| Compound | Case | Theory | Remark | Change in formation energy at +1% strain under uniaxial stress along [110] in the most favourable orientation (charge -1, Fermi level at the valence band top) [meV] |
|---|---|---|---|---|
| Si-I | hydrogen–platinum complex (H_i–Pt_Si), most stable configuration of each charge state | HSE06 | the spin is unsure; it may have changed its form | -133 |